We ran r2SCAN+rVV10 on the reaction O-BH2* + NH3 → O-BH(NH2)* + H2 (co-reactant's ligand exchange; following O-H* + BH3 → O-BH2* + H2; the grafted B is bonded to one O of the surface) on α-cristobalite SiO2(101) with a single-silanol density of 4.9 nm⁻² (1.63 nm² cell) and found that its E_HOMO (slab, vs. vacuum, before reaction) is -7.74 eV, its slab LUMO energy relative to vacuum before the reaction step is -1.61 eV and its transition-state shift in the cell's outward dipole with respect to the surface before the reaction step is 0.51 e Å.